The band of the C-H stretch of CH3 bonded to N (the highest in wavenumber of 7 such; 2 modes per cell) at the reacting site after the step Ta(NMe2)5 → Ta(NMe2)4* + NMe2* on bare Ru(0001) surface (1.0 nm² cell) was studied in r2SCAN+rVV10 (remark: such values missed their lab check in r2SCAN+rVV10; the product may have lower forms), where its harmonic vibrational frequency of the band's lowest mode equals 3168 1/cm and its highest harmonic normal-mode frequency within the band equals 3185 1/cm.
The band of the symmetric C-H stretch of CH3 bonded to O (3 modes per cell) at the reacting site after the step O-H* + Si(nPr)(OMe)3 → O-Si(OMe)3* + C3H8 on hydroxylated α-cristobalite SiO$_2$(101) (single silanols, 4.9 OH/nm²) (1.6 nm² cell) was studied in r2SCAN+rVV10 (remark: such values missed their lab check in r2SCAN+rVV10; the product may have lower forms), where its harmonic vibrational frequency of the band's lowest mode equals 3004 1/cm and its highest harmonic normal-mode frequency within the band equals 3026 1/cm.
Within r2SCAN+rVV10, the band of the bend of SiH bonded to Ge and two Si (2 modes per cell) beside the reacting site before the step PH3(g) → PH2* + H* (at two bonded surface atoms (bare Ge and bare Ge)) on otherwise H-covered Si(110) (1.3 nm² cell) is found to have a harmonic vibrational frequency of the band's lowest mode of 609 1/cm and a highest harmonic normal-mode frequency within the band of 642 1/cm.
Within r2SCAN+rVV10, the band of the antisymmetric C-H stretch of CH3 bonded to C (the higher in wavenumber of 2 such; 2 modes per cell) at the reacting site after the step Ru(dmbd)(CO)3 → Ru(dmbd)(CO)2* + CO* (dmbd = 2,3-dimethylbutadiene) on bare W(110) surface (1.1 nm² cell) (remark: such values missed their lab check in r2SCAN+rVV10; the product may have lower forms) is found to have a harmonic vibrational frequency of the band's lowest mode of 3106 1/cm and a highest harmonic normal-mode frequency within the band of 3137 1/cm.
Within r2SCAN+rVV10, the band of the symmetric N-C stretch of CH3 bonded to N (mixed with the rock of CH3 bonded to N; 3 modes per cell) at the reacting site after the step O-H* + Hf(NMe2)4 → O-Hf(NMe2)3* + HNMe2 on AlN(10$\bar{1}$0) slab with a single H adsorbed on every top-layer N and a single OH on every top-layer Al (0.9 nm² cell) (remark: noisy force constants; the product may have lower forms) is found to have a harmonic vibrational frequency of the band's lowest mode of 961 1/cm, a highest harmonic normal-mode frequency within the band of 994 1/cm, a band position in the harmonic approximation with the electric vector perpendicular to the surface of 986 1/cm and a harmonic frequency ω as probed by a surface-parallel IR field of 968 1/cm.
Within r2SCAN+rVV10, the band of the bend of OH bonded to three Ti (4 modes per cell) at the reacting site after the step O-H* + MoO2Cl2 → O-MoO2Cl* + HCl on TiN(111) with 1 ML O in the next-layer N positions and H on one third of the O (0.9 nm² cell) (remark: such values missed their lab check in r2SCAN+rVV10; an idealized termination; the product may have lower forms) is found to have a harmonic vibrational frequency of the band's lowest mode of 755 1/cm and a highest harmonic normal-mode frequency within the band of 803 1/cm.
Within r2SCAN+rVV10, the band of the rock of CH3 bonded to Si (the highest in wavenumber of 3 such; 3 modes per cell) at the reacting site after the step S-H* + SiMe3(NMe2) → S-SiMe3* + HNMe2 on 2×1-reconstructed (100) face of germanium with each row consisting of identically oriented SH–Ge–Ge–H dimers (1.3 nm² cell) (remark: the product may have lower forms) is found to have a harmonic vibrational frequency of the band's lowest mode of 847 1/cm and a highest harmonic normal-mode frequency within the band of 857 1/cm.